First-principles data

DFT-HSE06 gives a (110) film of Nb4Mo (about 10 Å thick ({310} on the underlying cubic axes), with Ta for the outermost Nb) a work function Φ of 3.83 eV.

rev-vdW-DF2 predicts that the (10-10) surface plane of GaRu3Ti2 (P-3m1, trigonal) (11.1 Å thick film) has a work function Φ of 4.37 eV.

DFT-HSE06 predicts that the (110) surface of Co4Pt3Pd2Ni (P4/mmm) (3.8 Å film) has a work function Φ of 4.91 eV.

SG4 gives the (100) surface of SrAu2ZnSn (I-4m2) (8.8 Å film) a work function Φ of 3.68 eV.